Computed values

Calculations on Cu2O5Rh(100) (No. 15) with r²SCAN yield a vacuum work function of 6.40 eV.
Calculations on CrB-type ScSi(111) (No. 63) with r²SCAN yield a vacuum work function of 4.09 eV.
With r²SCAN, we obtain for MoN2Nb(001) (No. 59) a vacuum work function of 3.79 eV.
With r²SCAN, we obtain for the (312) surface of FeSn2 (I4/mcm) a vacuum work function of 4.25 eV.
With GGA-PBEsol, we obtain for CoNiSi4(11-20) (No. 166) (nonmagnetic calculation) a vacuum work function of 5.01 eV.
With r²SCAN, we obtain for AuBPd4(110) (No. 12) a vacuum work function of 4.78 eV.
Calculations on alpha-CTa2(01-11) (No. 164) with r²SCAN yield a vacuum work function of 4.46 eV.
With r2SCAN+rVV10, we obtain for AlGe2La2(110) (No. 71) a vacuum work function of 3.00 eV.
Calculations on La2Pt4Y3(101) (No. 14) with r²SCAN yield a vacuum work function of 2.97 eV.
With r²SCAN, we obtain for Ba3Sn2(110) (No. 127) a vacuum work function of 2.25 eV.
With r²SCAN, we obtain for Gd2Sn(11-24) (No. 194) a vacuum work function of 3.34 eV.
Calculations on ε-Ag3Sn(021) with r²SCAN yield a vacuum work function of 4.34 eV.